Compound	Space group	Case	Functional	Remark	Result	measured
(0 0 1) F4ORe surface	C2/c, no. 15	F (out of ReF2) termination above O, F, Re, 2 F, F, F, ReF (out of ReF2), F, O, O, F, ReF2, O, F, F, Re, F, 2 F, 2 F, F, Re, F, F, O, ReF2 and F, from the bulk band edges	HSE	-	IP 8.05 eV	-
SrAl3.6Ga0.4O7	C2/c, no. 15	random mixed crystal	r²SCAN	-	avg. NN spacing (Ga–O) 1.84 Å; avg. NN spacing (Al–O) 1.76 Å	-
RbH2I3	P-1	-	r²SCAN+rVV10	-	rigid-layer exfoliation energy 18.3 meV Å⁻²; interlayer distance in the bulk crystal 10.55 Å; shortest interlayer contact 2.43 Å	-
BaSr4Au2O8	I4/mmm	N on O's site	DD-RSH-CAM	-	(0/1+) donor level above the valence band 2.09 eV; (0/1+) donor level below the conduction band 2.31 eV; (1-/0) acceptor level above the valence band 3.27 eV; (1-/0) acceptor level below the conduction band 1.14 eV	-
(2 0 1) Ba7Ir6O19 surface	C2/m, no. 12	BaO termination above Ir, from the bulk band edges	r²SCAN	-	IP 3.59 eV	-
(10-12) cinnabar-type HgTe surface	-	Te termination above Hg3Te, from the bulk band edges	HSE	-	electron affinity (EA) 4.22 eV	HgTe (F-43m): electron affinity = 5.5 eV
(1 0 0) CdSb-type AsZn surface	-	As termination above Zn	r²SCAN	-	tensile surface stress τ averaged over in-plane directions 0.9 N/m	-
diamond cubic Si	Fd-3m	Sb on Si's site next to interstitial Ni	HSE	shallow levels aren't counted	only thermodynamically stable charge state 1 e	-
KNb3O8	Cmcm, no. 63	Ni_Nb defect, 8f lattice site located at 0, 0.37, 0.06	r²SCAN with HSE06 band edges	further charges may be stable	(2+/3+) triple donor level above the valence band 0.53 eV; (2+/3+) triple donor level below the conduction band 3.60 eV; (1+/2+) double donor level above the valence band 1.20 eV; (1+/2+) double donor level below the conduction band 2.92 eV; (0/1+) donor level above the valence band 1.74 eV; (0/1+) donor level below the conduction band 2.38 eV	-
double perovskite Ca3O6W	-	Cl_O defect, crystallographic site 4e, x/a = 0.26, y/b = 0.73, z/c = 0.43	r²SCAN with HSE06 band edges	further charges may be stable	zero-phonon transition energy for hole capture by the q = 0 defect 3.85 eV; reorganization energy for hole capture by the q = 0 defect 0.95 eV; average phonon energy ⟨ħω⟩ for hole trapping at a defect of charge 0 82 meV; lower limit of the Huang-Rhys parameter for hole capture at q = 0 11.7; crossing-point barrier for nonradiative multiphonon hole capture by the center in charge state 0 2.20 eV; Eem (radiative h⁺ capture, initial charge 0) 2.90 eV	-
BiRhO3	Pnma	O vacancy, site 8d at 0.19 0.54 0.67, in the growth that favours it most	r²SCAN with HSE06 band edges	-	E_f(q = 0, EF = E_VBM) 1.59 eV; E_f(q = -1, EF = E_VBM) 2.62 eV; E_f(q = -2, EF = E_VBM) 4.16 eV	-
GeV4S8	F-43m	(100) surface, ending in 2 S over 2 S and 2 V	r²SCAN	-	tensile surface stress τ averaged over in-plane directions 1.2 N/m	-
AgMg2GaTe4	I-42m	Ga on Mg's site	DD-RSH-CAM	further charges may be stable	(1-/1+) transition level above the valence band 2.07 eV; (1-/1+) transition level below the conduction band 0.59 eV	-
GdTaO4	P2/c	(001) surface, ending in O over O and GdTa	r²SCAN	-	calculated Eg(surface) 3.98 eV	-
21R-SiC	R3m	N on C's site, site 3a at 0 0 0.13	HSE	-	(0/1+) donor level above the valence band 2.67 eV; (0/1+) donor level below the conduction band 0.07 eV	SiC (21R, R3m): defect level below the conduction band = 0.04 eV (single crystal, for N, donor, thermal ionization energy at nitrogen concentration about 3e18 cm-3)
B6Ba6O18SrZr	R-3, no. 148	K_Ba defect, under the most favorable growth conditions for the defect	r²SCAN with HSE06 band edges	further charges may be stable	E_f(q = 0, EF = E_VBM) 1.06 eV; E_f(q = -1, EF = E_VBM) 2.50 eV	-